Ni2SnSb, (010) film, about 10 Å thick (on the ordered crystal's own axes), with In for the outermost Sn by r²SCAN -> electron work function 4.32 eV
rhombohedral ScInO (10-11) (#166), slab thickness = 8.9 Å by r²SCAN -> electron work function 3.64 eV
monoclinic Pt3Pd7 (100) (#12), slab thickness = 6.9 Å by HSE -> electron work function 4.87 eV
orthorhombic W7Ag (010) (#65), slab thickness = 11.1 Å by HSE -> electron work function 4.77 eV
tetragonal Hf3Zn2 (101) (#123), slab thickness = 6.3 Å by optPBE-vdW -> electron work function 4.27 eV
SrGa2Si2 (P-3m1), (11-20) surface, 6.3 Å film by r²SCAN -> electron work function 3.75 eV
BaPt3As (Cmcm), (110) surface, 10.9 Å film by GGA-PBEsol -> electron work function 3.69 eV
YPtGa4 (Cmcm), (110) surface, 12.2 Å film by r²SCAN -> electron work function 3.80 eV
tetragonal MgSc2Pd3 (110) (#123), slab thickness = 9.3 Å by r²SCAN -> electron work function 3.80 eV
monoclinic Nb2NiGe2 (100) (#12), slab thickness = 12.8 Å by r²SCAN -> electron work function 4.24 eV
cubic SrCaAuAg (110) (#216), slab thickness = 5.2 Å by HISS -> electron work function 2.46 eV
orthorhombic Y2Cu2Ga (100) (#71), slab thickness = 6.2 Å by r²SCAN -> electron work function 3.55 eV
rhombohedral SrNiSi2 (10-10) (#166), slab thickness = 5.6 Å by r²SCAN -> electron work function 3.40 eV
MnFeAl2, (110)-oriented film, thickness ≈ 8 Å, Ru substituted for the outermost Fe by BEEF-vdW -> electron work function 4.74 eV
cubic TiTaWAl (110) (#216), slab thickness = 6.7 Å by GGA-PBEsol -> electron work function 4.61 eV
orthorhombic Zr2Ru3PdSi3 (010) (#38), slab thickness = 21.7 Å by LDA -> electron work function 3.58 eV